Task: estimate the LAK on r2SCAN geometries result for an In atom (bonded to 6 O at 2.08 to 2.33 Å) in In-Ga-Zn oxide (amorphous, 10:1:1 metal atomic ratio) (defect-free, quenched sample 1) (remark: such values missed their lab check, which had only other elements; a learned potential made the glass).
Answer: ¹¹⁵In nuclear quadrupole coupling constant (C_Q) -242 MHz

Task: estimate the LAK on r2SCAN geometries result for an In atom (bonded to 5 O; 3.70 Å from the defect) at interstitial H (charge +1; as a hydroxyl; nearest metals Ga at 2.3 Å, Ga at 2.5 Å, Zn at 2.7 Å, Ga at 3.3 Å and In at 3.3 Å) in amorphous In-Ga-Zn oxide (In:Ga:Zn = 2:1:2) (remark: such values missed their lab check, which had only other elements; a learned potential made the glass; includes a lasting rearrangement of the glass).
Answer: ¹¹⁵In nuclear quadrupole coupling constant (C_Q) -182 MHz

Q: What does r2SCAN with semicore states give for an In atom (bonded to 5 O at 2.07 to 2.27 Å) in amorphous In-Ga-O with In:Ga = 3:1 (defect-free, quenched sample 2) (remark: such values missed their lab check, which had only other elements; a learned potential made the glass)?
A: The ¹¹⁵In nuclear quadrupole coupling constant (C_Q) is -177 MHz.

Q: What does HSE06 on r2SCAN geometries give for an In atom (bonded to 5 O at 2.09 to 2.42 Å) in low-density a-InGaZnO4 model with ρ = 5.53 g·cm⁻³ (defect-free, quenched sample 2) (remark: such values missed their lab check, which had only other elements; a learned potential made the glass)?
A: The ¹¹⁵In nuclear quadrupole coupling constant (C_Q) is -220 MHz.

Q: What does HSE06 on r2SCAN geometries give for an In atom (bonded to 5 O and 1 H; to 6 O without the defect; 2.44 Å from the defect) at an O vacancy holding one H (charge +1; as H on metal; the missing O was bonded to 3 In and 1 Zn; nearest metals In at 2.0 Å, In at 2.3 Å, In at 2.5 Å, Zn at 2.6 Å and Zn at 2.6 Å) in amorphous In-Zn-O with In:Zn = 1:1 (remark: such values missed their lab check, which had only other elements; a learned potential made the glass)?
A: The ¹¹⁵In nuclear quadrupole coupling constant (C_Q) is -376 MHz.

Q: What does LAK on r2SCAN geometries give for an In atom (with a share of the trapped electrons; neighbours O at 2.16, 2.18, 2.18 and 2.59 Å; nearest metal Zn at 3.03 Å; 2.01 Å from the defect) at an O vacancy (charge 0; the missing O was bonded to 2 In and 1 Zn; nearest metals In at 2.0 Å, Zn at 2.1 Å, In at 2.6 Å, In at 2.7 Å and Ga at 3.4 Å) in amorphous In-Ga-Zn oxide (In:Ga:Zn = 3:1:1) (remark: such values missed their lab check, which had only other elements; a learned potential made the glass; it may ionize in a larger cell)?
A: The ¹¹⁵In nuclear quadrupole coupling constant (C_Q) is 159 MHz and the EFG asymmetry parameter η is 0.70.

Task: estimate the LAK on r2SCAN geometries result for an In atom (bonded to 5 O; 3.92 Å from the defect) at an O vacancy holding one H (charge +1; as H on metal; the missing O was bonded to 2 In and 1 Ga; nearest metals In at 2.0 Å, In at 2.1 Å, Ga at 2.8 Å, In at 3.1 Å and Ga at 3.2 Å) in amorphous In-Ga-O with In:Ga = 2:1 (remark: such values missed their lab check, which had only other elements; a learned potential made the glass; includes a lasting rearrangement of the glass; the sign means little, as η is near 1).
Answer: ¹¹⁵In nuclear quadrupole coupling constant (C_Q) 296 MHz

Task: estimate the r²SCAN result for an In atom (bonded to 5 O at 2.04 to 2.29 Å) in In-Ga-Zn oxide (amorphous, 4:1:1 metal atomic ratio) (defect-free, quenched sample 4) (remark: such values missed their lab check, which had only other elements; a learned potential made the glass; the sign means little, as η is near 1).
Answer: ¹¹⁵In nuclear quadrupole coupling constant (C_Q) 146 MHz and EFG asymmetry parameter η 0.92